Formula; Symmetry; Case; Method; Remark; Result
orthorhombic PtCu₅; Cmmm; (010) facet, 16.1 Å film; DFT-r2SCAN; -; calculated band gap 0.00 eV
ZnPb; Pm-3m; -; WC; -; "density of states within about 0.2 eV of the Fermi level 0.442 states/eV per atom; mean Fermi velocity 13.15 10⁵ m/s"
TiSnS4; Imma; Sb substituting for Sn, 1 in 6; DFT-PBEsol; -; substitution energy 0.52 eV
tetragonal Rb₂ClBr; P4/mmm; (110) facet, 14.5 Å film; DFT-PBE; -; "mean distance to the nearest neighbour 3.467 Å; distance between the film's outermost nuclei 11.84 Å; shortest distance between two atoms 3.375 Å"
PbGe₃Se₄; -; freestanding sheet; vdW-DF-cx; doubtful; electron affinity 3.69 eV
monoclinic GaB₆As; C2; -; rSCAN; -; density of states within about 0.4 eV of the Fermi level 0.124 states/eV per atom
InAl4P3As2; R3m; -; PET-OMat-S (machine-learned potential); -; "shear modulus (Hill average) 39.73 GPa; Young's modulus (Hill average) 100.3 GPa; elastic constant C11 130.3 GPa; elastic constant C12 44.43 GPa; elastic constant C13 35.90 GPa; elastic constant C33 141.7 GPa"
rhombohedral Cd₂HgZn₂S₅; R3m; -; MACE-MPA-0 (machine-learned potential); -; bulk modulus 55 GPa
tetragonal MnNiAgGa; P4mm; -; DFT-PBE; -; "density of states within about 0.2 eV of the Fermi level 0.610 states/eV per atom; mean Fermi velocity 3.645 10⁵ m/s; spin polarisation near the Fermi level -31.03 %; largest spin moment on one atom 3.307 μB"
trigonal CoAuCu₂Sn₄; P3m1; -; DFT-PBE; -; "lattice constant a 4.133 Å; lattice constant c 10.62 Å"
monoclinic Ga₆P₅As; Cm; neutral Ga-site vacancy (site 6 of 6), 36-atom cell, from the pure elements; DFT-PBE; -; formation energy 2.79 eV
ilmenite-type MnSnO₃; -; -; DFT-PBE; -; largest spin moment on one atom 4.052 μB
rhombohedral AgCrSeTe; R3m; (11-20) facet, 7.5 Å film; DFT-PBEsol; doubtful: it includes the strain energy of another functional's geometry; surface energy 0.56 J/m2
monoclinic HfZr₂Sn₃N₈; C2/m; -; DFT-PBEsol; -; energy of mixing from Hf3Sn3N8 and Zr3Sn3N8 in the R-3m structure 0.629 meV/atom
SnGeO₂; -; freestanding sheet; DFT-PBEsol; -; electron effective mass 0.51 m_e
L12 PtAu3; Pm-3m; -; DFT-PBEsol; -; volume 16.5 Å³/atom
CsKNa2Se2; P-4m2; -; DFT-r2SCAN; -; "density 2.868 g/cm³; mean distance to the nearest neighbour 3.253 Å; mean distance from K to its 4 nearest neighbours 3.189 Å; mean distance from Cs to its 4 nearest neighbours 3.380 Å"
cubic Zn₄SeS₃; P-43m; -; DFT (LDA); -; volume 19.4 Å³/atom
theta-Al2Cu; I4/mcm; (100) surface, 5.9 Å film; PET-OMAD-S (machine-learned potential); -; surface energy 1.43 J/m2
delta-Ni₂Si; -; (010) facet, 3.7 Å film; DFT-PBE; doubtful: it includes the strain energy of another functional's geometry; surface energy 1.86 J/m2
WMoRu6; P-6m2; neutral Ru vacancy (site 1 of 2), 24-atom cell, from the pure elements; DFT-PBE; -; formation energy 2.76 eV
orthorhombic ZrNbN₂; Pmma; O on the N site (next to 2 Nb and 4 Zr), 12.5% O; DFT-PBEsol; -; density of states within about 0.4 eV of the Fermi level 0.361 states/eV per atom
TlAuP2; R3m; neutral Au vacancy, 28-atom cell; optB88-vdW; -; density of states within about 0.4 eV of the Fermi level 0.453 states/eV per atom
trigonal SnGe₂; P-3m1; Bi on the Sn site, 1 in 8; DFT-PBE; -; "lattice constant a 4.296 Å; lattice constant c 10.70 Å; mean distance from the doped site to its 4 nearest neighbours 2.863 Å; change in volume per atom 1.591 %"